formula	space group	case	functional	remark	result
Hf5MgN6	C2/m	(010) face, d_slab = 4.7 Å	PBEsol	-	DOS within ~0.2 eV of EF 0.642 states/eV per atom
Co5Cu2	R-3m	(11-20) face, d_slab = 4.9 Å	r²SCAN	-	DOS within ~0.2 eV of EF 0.652 states/eV per atom; spin polarisation in the vicinity of the Fermi level -50.87 %; maximum local spin moment 2.099 μB
ordered Ta0.8Nb0.2	I4/m	-	r²SCAN	-	DOS within ~0.2 eV of EF 1.297 states/eV per atom
InOSr3	P63/mmc	(11-20) face, d_slab = 10.9 Å	r²SCAN	-	DOS within ~0.2 eV of EF 0.784 states/eV per atom
iridium monosilicide	P21/c	(100) face, d_slab = 4.2 Å	PBEsol	-	DOS within ~0.2 eV of EF 0.241 states/eV per atom
AgCu2GaS4	Pmn21	(010) face, d_slab = 12.7 Å	r²SCAN	-	DOS within ~0.2 eV of EF 0.739 states/eV per atom
FeTa5	P4/mmm	-	MS-B86bl	-	DOS within ~0.2 eV of EF 0.890 states/eV per atom; spin polarisation in the vicinity of the Fermi level 6.53 %; maximum local spin moment 1.341 μB
CoAg	P3m1	(11-20) surface, 4.0 Å film	PBEsol	-	DOS within ~0.2 eV of EF 0.814 states/eV per atom; maximum local spin moment 1.936 μB
PdAuBi6	R-3	(11-20) surface, 10.5 Å film	r2SCAN+SOC	-	DOS within ~0.2 eV of EF 0.467 states/eV per atom
La3Mn2N5	Immm	(010) face, d_slab = 7.5 Å	HSE06	not the ground state	DOS within ~0.2 eV of EF 0.117 states/eV per atom; spin polarisation in the vicinity of the Fermi level 11.53 %; maximum local spin moment 3.042 μB
Al2Cr2V3	R-3m	-	PBEsol	-	DOS within ~0.2 eV of EF 0.939 states/eV per atom; spin polarisation in the vicinity of the Fermi level 21.07 %; modulus of rigidity (Hill average) 77.37 GPa; Young's modulus (Voigt–Reuss–Hill average) 200.7 GPa; single-crystal elastic constant C11 289.5 GPa; single-crystal elastic constant C12 118.5 GPa
Pt3Ni	R-3m	(11-20) surface, 8.2 Å film	HSE06	-	DOS within ~0.2 eV of EF 0.392 states/eV per atom; spin polarisation in the vicinity of the Fermi level -34.63 %; maximum local spin moment 1.441 μB
AgAu2	I4/mmm	(001) face, d_slab = 12.3 Å	LDA	doubtful: the k-mesh, or the interpolation on it, may be too coarse	DOS within ~0.2 eV of EF 0.306 states/eV per atom
AuCu3Sn4	P-3m1	-	PBEsol	-	DOS within ~0.2 eV of EF 0.324 states/eV per atom
ordered TaW0.8Mo0.2	P4/mmm	(110) face, d_slab = 9.1 Å	PBEsol	doubtful	DOS within ~0.2 eV of EF 0.749 states/eV per atom
Ge2LaNiZn	I-4m2	-	r2SCAN+rVV10	-	DOS within ~0.2 eV of EF 0.281 states/eV per atom